Computed values

Si5Ge4Sn [R3m] / r²SCAN / near-Fermi-level density of states (DOS, window half-width ≈ 0.4 eV) 0.075 states/eV per atom